First-principles data

When B1 ErAs (100) on hexagonal Ru (0001) is calculated with r2SCAN+rVV10, the ideal work of separation is 2.66 J/m², the smallest cross-interface atomic separation is 2.51 Å and the work function difference (ErAs minus Ru) is -1.06 eV.
When the anatase-structured TiO2 (101)/Pt (111) interface is calculated with r2SCAN+rVV10 with HSE06 band edges, the Schottky barrier height for electrons is 0.59 eV. Experimentally, Pt on TiO2 (rutile) has a Schottky barrier for electrons of 0.5 eV (n-type, in air).
When single-layer arsenene/TiC (100) is calculated with r2SCAN+rVV10, the work per unit area to rigidly separate the interface is 0.634 J/m², the equilibrium interlayer distance deq is 2.763 Å, the contact work function is 4.595 eV and the VL shift on addition of the two-dimensional layer is -0.292 eV.
We ran r2SCAN with HSE06 band edges on Re3In on top of ZrO2 (remark: a learned potential made the glass; doubtful) and found that its Schottky barrier height for holes is 3.763 eV.
When Fm-3m Rb2PbCl6(111) on Cmcm CaSO4(100) is calculated with r2SCAN+rVV10, the ideal work of separation is 0.42 J/m², the smallest cross-interface atomic separation is 2.82 Å and the interfacial dipole is -0.87 eV.
When Fe2P-type Pd2Si (10-10) on hexagonal GaS (0001) is calculated with r2SCAN+rVV10 (remark: this method failed a lab check: work of separation), the ideal work of separation is 0.73 J/m².
We ran r2SCAN+rVV10 with HSE06 band edges on Pm-3m FeCo(110) on Pnma LaFeO3(100) (remark: this method failed a lab check: a barrier's change between two metals on one substrate) and found that its Schottky barrier height for electrons is 1.05 eV and its Schottky barrier height for holes is 2.61 eV.
When R-3m B6As(10-11) on P-4m2 AlInAs2(112) [zincblende (110)] is calculated with r2SCAN+rVV10 with HSE06 band edges, the band offset VBM(B6As) − VBM(AlInAs2) is -0.63 eV and the band offset CBM(B6As) − CBM(AlInAs2) is 1.37 eV.
When tetragonal ScVO4 (101) on tetragonal AlInP2 (112) [zincblende (110)] is calculated with r2SCAN+rVV10, the ideal work of separation is 0.73 J/m², the smallest cross-interface atomic separation is 1.85 Å and the interfacial dipole is -1.10 eV.
We ran r2SCAN+rVV10 on Ia-3 Lu2O3(110) on Fm-3m Au(110) (remark: this method missed its lab check) and found that its film material's bulk static relative permittivity normal to the interface is 11.8 and its ion-clamped dielectric constant of the film's bulk crystal perpendicular to the film plane is 3.94.
When a TaIr/3C-SiC (110) Schottky junction is calculated with r2SCAN, the interface energy per unit area is 1.92 J/m².
We ran r2SCAN+rVV10 on P21/m TaSe3(001) on Pm-3m YbPd(110) and found that its ideal work of separation is 1.77 J/m², its smallest cross-interface atomic separation is 2.48 Å and its work function difference (TaSe3 minus YbPd) is 2.40 eV.